ωB97M-V//ωB97X-D3(BJ) predicts that the gas-phase dissociation InMe2(SiMe3)⁺ → InMe2⁺ + SiMe3 (remark: not checked against measurements) has a D(0 K) of 1.26 eV.
ωB97M-V//ωB97X-D3(BJ) predicts that anion dissociation (AsOCl⁻ → AsCl⁻ + O, gas phase) (remark: not checked against measurements) has a D(0 K) of 5.51 eV.
ωB97M-V//ωB97X-D3(BJ) gives the gas-phase dissociation Ga(C5Me5)Me⁻ (rearranged) → Ga(C5Me5) + CH3⁻ (remark: not checked against measurements) a D(0 K) of 1.77 eV.
ωB97M-V//ωB97X-D3(BJ) predicts that anion dissociation (SO(OH)⁻ → S(OH)⁻ + O, gas phase) (remark: not checked against measurements) has a D(0 K) of 4.39 eV.